- the reaction Ru(dmbd)(CO)* → Ru(CO)* + dmbd* on Ru(10-11), dmbd: 2,3-dimethylbutadiene: r2SCAN+rVV10//rev-vdW-DF2 (remark: this method puts whole depositions too far uphill) reaction energy (each species adsorbed separately) -0.03 eV